Computed values

- the gas-phase dissociative ionization e⁻ + TiCl(OH)3 → Ti(OH)3⁺ + Cl + 2 e⁻: B2GP-PLYP-D3(BJ)//ωB97X-D3(BJ) (remark: not checked against measurements) thermochemical threshold energy at 0 K 11.54 eV
- gas-phase DEA reaction e⁻ + SF → S⁻ + F: ωB97M-V//ωB97X-D3(BJ) (remark: not checked against measurements) thermochemical threshold energy at 0 K 1.62 eV
- gas-phase DEA reaction e⁻ + CuF → Cu⁻ + F: r2SCAN-D4//ωB97X-D3(BJ) (remark: not checked against measurements) thermochemical threshold energy at 0 K 2.95 eV
- the gas-phase ion-pair formation e⁻ + SiBr(NMe2) → SiBr⁺ + NMe2⁻ + e⁻: r2SCAN-D4//ωB97X-D3(BJ) (remark: not checked against measurements) thermochemical threshold energy at 0 K 10.78 eV
- the gas-phase dissociative electron attachment e⁻ + SnOI → SnO + I⁻: PBE0-D3(BJ)//ωB97X-D3(BJ) (remark: not checked against measurements) thermochemical threshold energy at 0 K -1.96 eV
- gas-phase dissociative ionization e⁻ + ZnH(OEt) → ZnH + OEt⁺ (rearranged) + 2 e⁻: r2SCAN-D4//ωB97X-D3(BJ) (remark: not checked against measurements) thermochemical threshold energy at 0 K 9.95 eV
- the gas-phase dissociative ionization e⁻ + SiCl(NH3) → SiCl⁺ + NH3 + 2 e⁻: ωB97M-V//ωB97X-D3(BJ) (remark: not checked against measurements) thermochemical threshold energy at 0 K 7.95 eV
- gas-phase reaction e + AsF → As⁺ + F + 2e: CCSD(T)//ωB97X-D3(BJ) (remark: not checked against measurements; an atom's spin-orbit lowering may be too small) thermochemical threshold energy at 0 K 13.90 eV